Calculations on Cu2CdSnO4 (P312) with r²SCAN yield a density of states within about 0.4 eV of the Fermi level of 0.137 states/eV per atom and an energy relative to the P-3m1 order of -260.7 meV/atom.